Simulation summary

At the HSE06 with spin-orbit coupling level, Ca2 K1 Tl1 in Fm-3m shows a valley splitting at the valence band maximum (HSE06) of 0.000 meV and a direct–fundamental bandgap difference ΔE_g in HSE06 with SOC of 0.28 eV.